First-principles data

Q: What does PBEsol+D3(BJ) give for ordered In0.8Al0.1Ga0.1As in Pm (remark: doubtful: it includes the strain energy of another functional's geometry)?
A: The mixing enthalpy with respect to R3m In4GaAs5 and R3m In4AlAs5 is 0.349 meV atom⁻¹.